Ag2CrCO2F6 (space group P-1), start: HSE06; G0W0 from HSE06; E_g (G0W0/HSE06): 3.35 eV; minimum spin-conserving direct band gap (HSE06+G0W0): 3.46 eV; CBM spin splitting ΔE_CBM (G₀W₀/HSE06): 1.55 eV; valence band edge spin splitting (HSE06+G0W0): 0.05 eV
K2Fe3O4 (space group Ibam), start: HSE06; G0W0 from HSE06; E_g (G0W0/HSE06): 1.79 eV; minimum spin-conserving direct band gap (HSE06+G0W0): 1.84 eV; CBM spin splitting ΔE_CBM (G₀W₀/HSE06): 0.00 eV; valence band edge spin splitting (HSE06+G0W0): 0.00 eV
Ni6MnFe2Si3O16 (space group R3m), start: HSE06; G0W0 from HSE06; E_g (G0W0/HSE06): 3.32 eV; minimum spin-conserving direct band gap (HSE06+G0W0): 4.18 eV; CBM spin splitting ΔE_CBM (G₀W₀/HSE06): 0.81 eV; valence band edge spin splitting (HSE06+G0W0): 0.90 eV
Sc2MoN3 (space group C222), start: HSE06; G0W0 from HSE06; E_g (G0W0/HSE06): 0.87 eV; minimum spin-conserving direct band gap (HSE06+G0W0): 1.28 eV; CBM spin splitting ΔE_CBM (G₀W₀/HSE06): 0.00 eV; valence band edge spin splitting (HSE06+G0W0): 0.00 eV
Rb2Fe2O3 (space group Cm), start: HSE06; G0W0 from HSE06; E_g (G0W0/HSE06): 3.45 eV; minimum spin-conserving direct band gap (HSE06+G0W0): 3.64 eV; CBM spin splitting ΔE_CBM (G₀W₀/HSE06): 0.00 eV; valence band edge spin splitting (HSE06+G0W0): 0.05 eV
MgGe2VO6 (space group R-3), start: HSE06; G0W0 from HSE06; E_g (G0W0/HSE06): 3.25 eV; minimum spin-conserving direct band gap (HSE06+G0W0): 3.25 eV; CBM spin splitting ΔE_CBM (G₀W₀/HSE06): 0.00 eV; valence band edge spin splitting (HSE06+G0W0): 0.00 eV
MnPoO3 (space group Pnma), start: HSE06; G0W0 from HSE06; E_g (G0W0/HSE06): 3.86 eV; minimum spin-conserving direct band gap (HSE06+G0W0): 4.02 eV; CBM spin splitting ΔE_CBM (G₀W₀/HSE06): 0.00 eV; valence band edge spin splitting (HSE06+G0W0): 0.00 eV
CuMn(CO3)2 (space group P-1), start: HSE06; G0W0 from HSE06; E_g (G0W0/HSE06): 4.33 eV; minimum spin-conserving direct band gap (HSE06+G0W0): 4.38 eV; CBM spin splitting ΔE_CBM (G₀W₀/HSE06): 2.56 eV; valence band edge spin splitting (HSE06+G0W0): 1.07 eV